{"compound": "amorphous InGaZnO_x (In/Ga/Zn molar ratio 2/1/1)", "system": "In atom (bonded to 6 O; to 7 O without the defect; 3.62 Å from the defect) at an O vacancy (charge +2; the missing O was bonded to 3 In and 1 Zn; nearest metals In at 2.2 Å, In at 2.2 Å, In at 2.4 Å, Zn at 2.9 Å and In at 3.6 Å)", "method": "r²SCAN", "remark": "such values missed their lab check, which had only other elements; a learned potential made the glass; includes a lasting rearrangement of the glass; the sign means little, as η is near 1", "¹¹⁵In C_Q [MHz]": 178, "asymmetry parameter of the nuclear quadrupole interaction": 0.99}
{"compound": "the gas-phase reaction Mn(CF3)(CO)5 → Mn(CF3)(CO)4 + CO", "method": "a collision-limit estimate on CCSD(T)//PBE0-D3(BJ)", "remark": "not checked against measurements", "upper limit of log10 k∞ (k∞ in s⁻¹) at 200 °C": 0.8, "upper limit of log10 k∞ (k∞ in s⁻¹) at 300 °C": 3.7, "upper limit of log10 k∞ (k∞ in s⁻¹) at 400 °C": 5.7}
{"compound": "cubic Y2O3", "space_group": "Ia-3, #206", "system": "oxygen-site fluorine (F_O), most stable geometry for each charge state", "method": "DD-r2SCAN", "remark": "not checked against measurements", "V_rel (q = -1, EF = VBM) [Å³]": 5.9, "relaxation volume in charge state -1 with the Fermi level at the conduction band minimum [Å³]": 1.3, "lower bound over defect orientations of the formation energy change per unit tensile biaxial strain in the (001) plane, charge -1, Fermi level at VBM [meV/%]": -69, "upper bound over defect orientations of the formation energy change per unit tensile biaxial strain in the (001) plane, charge -1, Fermi level at VBM [meV/%]": -47, "strain derivative of the defect formation energy for uniaxial stress along [110] (tensile strain positive), charge state -1, EF at the VBM, minimum over defect orientations [meV/%]": -28, "formation energy change per unit tensile strain under [110] uniaxial stress, highest value over orientations, q = -1, EF at the valence band maximum [meV/%]": -14}
{"compound": "Ge-alloyed polar Pca2₁ Hf0.5Zr0.5O2 with Ge on 6.25% of cation sites", "system": "(111) film, -1% biaxial strain, Hf15Zr15Ge2O64 SQS cell, homogeneous polarization switching via the tetragonal phase", "method": "DFT-LDA", "remark": "the same calculation in r2SCAN+rVV10 missed its lab check; the tetragonal structure is distorted; real films switch at far lower fields", "intrinsic switching field from the maximum slope of the energy path, forward [MV/cm]": 8.9, "homogeneous-switching coercive field from the path's steepest slope, backward [MV/cm]": 9.5}